MgPb₄SSe₄ (I4/m), (001) plane strained biaxially by -1%; HSE; out-of-plane strain ε_⊥ for the (001) orientation: 0.239 %
V4C2SnPb (P-6m2); MACE-MPA-0 (machine-learned potential); bulk modulus: 123 GPa